First-principles data

1. tetragonal Ru$_{3}$Ti$_{2}$Sc [P4/mmm], neutral Sc vacancy, 54-atom cell, from the pure elements: r2SCAN+SOC (remark: doubtful: it includes the strain energy of another functional's geometry) defect formation energy 4.45 eV
2. tetragonal Ti$_{4}$MgO$_{8}$ [I$\bar{4}$m2], neutral Mg-on-Ti antisite defect, 26-atom cell, from the pure elements: hybrid DFT (HSE06) (remark: doubtful: it includes the strain energy of another functional's geometry) defect formation energy -0.07 eV
3. cubic BiSnAg [F$\bar{4}$3m], neutral interstitial Sn, 24-atom cell, from the pure elements: DFT (PBEsol) defect formation energy 1.09 eV
4. rhombohedral AlAgSe$_{2}$ [R$\bar{3}$m], neutral Se vacancy, 28-atom cell, from the pure elements: DFT (LDA) (remark: doubtful: it includes the strain energy of another functional's geometry) defect formation energy 2.68 eV
5. tetragonal Al$_{2}$InIr$_{3}$ [P4/mmm], neutral Ir-on-Al antisite defect, 24-atom cell, from the pure elements: DFT (r2SCAN) defect formation energy 3.71 eV
6. tetragonal InIrY$_{2}$ [P4/mmm], neutral In vacancy, 32-atom cell, from the pure elements: r2SCAN+SOC (remark: doubtful: it includes the strain energy of another functional's geometry) defect formation energy 1.52 eV
7. TaIrCoAl [P4mm], neutral Co-on-Ta antisite, 32-atom cell, from the pure elements: vdW-DF-cx (remark: doubtful: it includes the strain energy of another functional's geometry) defect formation energy 0.50 eV
8. trigonal Ta$_{2}$CN [P$\bar{3}$m1], neutral Ta vacancy (next to 3 C and 3 N), 32-atom cell, from the pure elements: hybrid DFT (HSE06) (remark: doubtful: it includes the strain energy of another functional's geometry) defect formation energy 3.53 eV